Simulation summary

1. gaseous SiEtF, name: ethylfluorosilicon: G0W0@ωB97X-D3(BJ)//ωB97X-D3(BJ) (remark: not checked against measurements) ionization energy of occupied level 9, counted from the highest, degenerate levels grouped 20.9 eV, ionization energy of occupied level 10, counted from the highest, degenerate levels grouped 24.5 eV, ionization energy of occupied level 11, counted from the highest, degenerate levels grouped 36.7 eV